- ZnHg4CdS6 [Cm], (010) slab, 12.2 Å slab: HSE06 nearest-neighbor distance averaged over all atoms 2.441 Å, slab thickness between the outermost nuclei 10.75 Å, minimum interatomic distance 2.328 Å
- RhIrY2 [P4/mmm], neutral yttrium-on-iridium antisite defect, 32 atoms/cell: r2SCAN density of states N(E) averaged over approximately EF ± 0.4 eV 0.448 states/eV per atom
- Sr2RhCoSi2 [P-4m2]: MACE-MPA-0 (machine-learned potential) arithmetic mean of the Voigt and Reuss shear moduli 23.93 GPa, modulus of elasticity (Hill average) 59.71 GPa, elastic stiffness constant C11 106.5 GPa, elastic stiffness constant C12 27.52 GPa, elastic stiffness constant C13 28.48 GPa, elastic stiffness constant C33 33.21 GPa
- MgAl2Se2Te2 [C2]: PET-OMat-S+D3(BJ) (machine-learned potential) volume 28 Å3/atom
- AlNi3La2Ge4 [P-4m2], gallium substitutional on germanium (site 1 of 3), doped with 12.5% gallium: LDA density of states N(E) averaged over approximately EF ± 0.4 eV 0.445 states/eV per atom
- AuCaSb [P6_3mc], (10-10) slab, 12.1 Å slab: PBEsol γ_surf 1.0 J m-2
- Mo2TaC [P6_3/mmc], (11-20) slab, 7.5 Å slab: r2SCAN+SOC γ_surf 2.9 J m-2
- AlGa4Cu3La2 [P-4m2]: HSE06 density of states N(E) averaged over approximately EF ± 0.4 eV 0.374 states/eV per atom
- ordered Rb0.5Li0.5HCl2 [I222]: r2SCAN arithmetic mean of the Voigt and Reuss shear moduli 6.56 GPa, modulus of elasticity (Hill average) 17.25 GPa, VRH Poisson's ratio 0.314, speed of sound (longitudinal, polycrystalline) 3.351 km s⁻¹, polycrystalline transverse sound velocity 1.743 km s⁻¹, θD from the mean sound velocity 205.1 K
- In7N2PAs4 [Imm2], neutral indium vacancy defect (site 5 of 7), 28-atom supercell, referenced to the pure elements: PET-OMat-S (machine-learned potential) defect formation energy 3.1 eV
- Al4Ga3AgCa2 [C222], silicon substitutional on gallium (4-fold site), 1 in every 9 substituted: PBEsol (remark: doubtful: it relaxed to a cell whose proportions differ from the given one's by over 8%) substitution energy 0.3 eV
- CuAuSrSi2 [I-4m2], (100) slab, 6.4 Å slab: r2SCAN+SOC (remark: doubtful) density of states N(E) averaged over approximately EF ± 0.2 eV 0.361 states/eV per atom
- LaIrNi2 [R3m], Ag substituting for Ir, 1 in 8: SOGGA density of states N(E) averaged over approximately EF ± 0.4 eV 0.900 states/eV per atom
- InPtRhSc [I-4m2], (100) slab, 12.8 Å slab: PBEsol work function Φ 4.1 eV
- PbO [P6_3mc], two-dimensional (2D) nanosheet, N = 2 layers: HISS (remark: doubtful) VBM depth below vacuum 5.3 eV
- AgCs2As [Cmcm]: HSE06 theoretical widest band gap in the vicinity of the Fermi level 1.659 eV, theoretical E_gap (HOMO-LUMO) 1.659 eV
- Cs2SiH6 [P-3m1], neutral Cs interstitial, 54-atom cell: HSE06 theoretical widest band gap in the vicinity of the Fermi level 2.945 eV, theoretical E_gap (HOMO-LUMO) 0.000 eV
- Al2RhIr3W2 [I4mm]: PET-MAD-S 1.6 (machine-learned potential) volume 14 Å3/atom
- SnAg2BeTe4 [I-42m], copper substitutional on silver, 1 in every 8 substituted: LDA (remark: doubtful: it includes the strain energy of another functional's geometry) substitution energy -0.2 eV
- Ta11Nb [Cmmm]: SevenNet-l3i5 (machine-learned potential) (remark: without LO-TO splitting) highest-frequency Γ mode without LO–TO splitting 164 1/cm
- CaIrAl4Si2 [P4/mmm], neutral Ir-on-Al antisite, 32-atom cell, from the pure elements: optB88-vdW (remark: doubtful: it includes the strain energy of another functional's geometry) defect formation energy 0.0 eV
- Pt3Fe [P4/mmm], nickel substitutional on platinum (site 2 of 2), 1 in every 24 substituted: vdW-DF2 (remark: doubtful) net spin magnetization integrated over the cell 0.527 μB
- Co8MoNb2Ta [P-4m2], vanadium substitutional on niobium, 1 in every 4 substituted: r2SCAN spin polarization near EF -12.14 %, maximum atom-resolved spin moment 1.686 μB
- Al7P4Sb3 [R3], neutral aluminum vacancy defect (site 1 of 3), 42 atoms/cell: HSE06 theoretical widest band gap in the vicinity of the Fermi level 1.502 eV, theoretical E_gap (HOMO-LUMO) 0.000 eV